{"formula": "bare tetragonal SrTiO3(001), SrO-ended", "case": "ordered monolayer of the carboxylic acid C19H38O2 (R-COOH → RCOO* + H*, R = octadecyl, H* on a surface anion)", "xc": "r2SCAN+rVV10 on rev-vdW-DF2 geometries", "remark": "this kind of calculation missed its lab check", "packing density with the lowest energy per molecule (out of 3.3 and 4.95) [molecules/nm²]": 3.30}
{"formula": "hydroxyl-covered m-ZrO2(-111) bearing 4.5 bridging OH/nm²", "case": "ordered monolayer of the silanetriol C12H28O3Si (O-H* + R-Si(OH)3 → O-Si(OH)2R* + H2O, R = dodecyl)", "xc": "r2SCAN+rVV10 on rev-vdW-DF2 geometries", "remark": "this kind of calculation missed its lab check; the silanes aren't cross-linked; at one density or more, includes a rearrangement of the surface; at one density or more, protons moved, so the layer isn't quite the equation's product", "packing density with the lowest energy per molecule (out of 2.25 and 4.51) [molecules/nm²]": 2.25}
{"formula": "bare (111)-oriented nickel surface", "case": "ordered monolayer of the carboxylic acid C9H18O2 (R-COOH → RCOO* + ½ H2, R = octyl)", "xc": "optB88-vdW on rev-vdW-DF2 geometries", "remark": "this kind of calculation missed its lab check", "packing density with the lowest energy per molecule (out of 3.85, 4.81 and 5.5) [molecules/nm²]": 4.81}
{"formula": "uncoated GaN(10-10) substrate", "case": "ordered monolayer of the sulfonic acid C6H6O3S (R-SO3H → RSO3* + H*, R = phenyl, H* on a surface anion)", "xc": "r2SCAN+rVV10 on rev-vdW-DF2 geometries", "remark": "this kind of calculation missed its lab check", "packing density with the lowest energy per molecule (out of 2.43, 3.04 and 4.06) [molecules/nm²]": 3.04}
{"formula": "bare TiN(100)", "case": "ordered monolayer of the sulfonic acid C10H5F17O3S (R-SO3H → RSO3* + ½ H2, R = 1H,1H,2H,2H-perfluorodecyl)", "xc": "BEEF-vdW on rev-vdW-DF2 geometries", "remark": "this kind of calculation missed its lab check", "packing density with the lowest energy per molecule (out of 2.8, 3.2 and 3.74) [molecules/nm²]": 2.80}